Simulation summary

When orthorhombic TaCoS5 (tantalum cobalt sulfide) [Cmcm] is calculated with optB88-vdW, the electronic density of states near the Fermi level (within about 0.4 eV) is 0.718 states/eV per atom.
We ran HSE06+D3 on trigonal ordered Mo0.5W0.5S1.75Te0.25 [P3m1] (uniaxial strain ε = -0.8% along [11-20]) (remark: doubtful: two programs disagree under rev-vdW-DF2) and found that its electron effective mass is 0.39 m_0.
When monoclinic ordered ZnGa0.5Al0.5 [C2/m] (biaxially strained by -2.4% in the (001) plane) is calculated with r2SCAN meta-GGA, the mean atomic volume is 15.0 Å^3/atom.
We ran r2SCAN meta-GGA on orthorhombic HfSn2SiO8 [Pmmn] and found that its formation enthalpy is -2.56 eV/atom.
We ran DFT-LDA on rhombohedral Al6Si5 (aluminum silicide) [R-3c] (uniaxial strain ε = +2% along [0001]) and found that its theoretical VBM–CBM gap is 0.37 eV.
We ran PET-OMAD-S (machine-learned potential) on hexagonal Pd2Pb3 intermetallic [P63/mmc] (remark: without LO-TO splitting) and found that its highest optical phonon frequency at Γ is 147 cm-1.
We ran PET-MAD-S 1.6 (machine-learned potential) on monoclinic ordered Mg2Cd0.5Hg0.5SnSe4 [Pm] and found that its softest optical mode frequency at q = 0 (negative if unstable) is 15.99 cm-1.
We ran r2SCAN meta-GGA on cubic ScIr2Hf intermetallic [Fm-3m] and found that its formation enthalpy is -1.08 eV/atom.